Simulation summary

compound, space group, method, static dielectric constant
tetragonal ZrRb₂Br₂Cl₄, #87, r2SCAN+rVV10, 6.5